Calculated properties

Q: What does r2SCAN+rVV10 give for the reaction Si-H* + Mo(NMe2)4 → Si-NMe2* + MoH(NMe2)3 (Mo(NMe2)4 = tetrakis(dimethylamido)molybdenum) on silicon (100) surface, 2×1 dimer reconstruction, with one hydrogen atom on each dimer atom (cell footprint 1.18 nm²) (remark: this method missed its lab check on barriers; an electron probably moves on adsorption; from a constrained structure, not a true saddle)?
A: The surface reaction barrier starting from the adsorbed state is 1.00 eV.

Task: estimate the ωB97M-V//r2SCAN+rVV10 result for the reaction O-Ta(NMe2)4* + H2O → O-Ta(NMe2)3(OH)* + HNMe2 (co-reactant's ligand exchange; following O-H* + Ta(NMe2)5 → O-Ta(NMe2)4* + HNMe2; the grafted Ta is bonded to one O of the surface) on α-cristobalite SiO2(101) with single silanols (one OH per surface Si) at 4.9 per nm² (cell cross-section 1.63 nm² parallel to the surface) (remark: r2SCAN+rVV10 missed its lab check on barriers).
Answer: barrier height referenced to the adsorbed state 0.34 eV, transition-state energy relative to the separated reactants -0.31 eV, reverse barrier from the adsorbed products 1.14 eV and overall energy barrier including desorption (largest rise from any state to a later one) 1.05 eV